We ran r²SCAN on La2MnCo3As4 (P-4m2) and found that its magnetic moment is 0.52 μB per atom.

We ran AM05 on La$_{2}$NiSnO$_{6}$ (#123) and found that its magnetic moment is 0.05 μB per atom.